Q: What does HISS give for vacant O site in amorphous Al–Sn–Zn oxide (Al:Sn:Zn = 1:2:4) (remark: a learned potential made the glass; not checked against measurements)?
A: The transition energy E(+2/0), standard deviation over sites is 0.36 eV, the standard deviation over sites of the transition level ε(+2/0), including any exothermic hop at each charge is 0.30 eV and the σ of the (+2/0) transition level over sites, same site for both charge states is 0.34 eV.

Task: estimate the hybrid DFT (HSE06) result for interstitial H in non-crystalline In-Si oxide of metal ratio In:Si = 5:1 (remark: a learned potential made the glass; not checked against measurements; the RPA puts such levels lower in energy; some of its traps are shallow in r2SCAN, and may ionise in a larger cell).
Answer: transition energy E(+1/-1), standard deviation over sites 0.18 eV and standard deviation over sites of the transition level ε(+1/-1), including any exothermic hop at each charge 0.20 eV

Q: What does DFT (r2SCAN) give for N on O's site in amorphous Ga-Zn oxide (Ga:Zn = 5:1) (remark: a learned potential made the glass; not checked against measurements, and a related check on crystals missed; a single hole may be bound too weakly)?
A: The transition energy E(+1/0), standard deviation over sites is 0.46 eV, the transition energy E(0/-1), standard deviation over sites is 0.22 eV, the standard deviation of ε(+1/0) − E_VBM across sites is 0.44 eV and the standard deviation of ε(0/-1) − E_VBM across sites is 0.26 eV.

Q: What does HSE06 (relaxed in HSE06) give for V_O in amorphous In-Sn-O (In:Sn = 9:1 at. ratio) (remark: a learned potential made the glass; not checked against measurements; the RPA puts such levels lower in energy; some of its traps are shallow in r2SCAN, and may ionise in a larger cell; leaves out sites that trap nothing; at some sites another trap is over 1 eV lower)?
A: The transition energy E(+2/0), standard deviation over sites is 0.49 eV and the standard deviation over sites of the transition level ε(+2/0), including any exothermic hop at each charge is 0.45 eV.